KInTe2 (I4/mcm, #140), (101) surface, d_slab = 5.7 Å by RPBE+D3 -> ionization potential 4.4 eV